Au₄Al₃ (110) surface (space group I4/mmm), 7.3 Å film by hybrid DFT (HSE06) (remark: doubtful: it includes the strain energy of another functional's geometry) -> surface energy γ 0.69 J/m^2
MgHf2C (space group R-3m), (11-20) surface, 6.5 Å film by DFT (PBEsol) -> surface energy γ 2.22 J/m^2
Ag2InBS4 (space group I-4), (100) surface, 13.9 Å film by MS0 (remark: doubtful: it includes the strain energy of another functional's geometry) -> surface energy γ 0.59 J/m^2
Fe₅Al₂ (101̄1) surface (space group R3̄m), 10.2 Å film by MEAM (force field) -> surface energy γ 2.10 J/m^2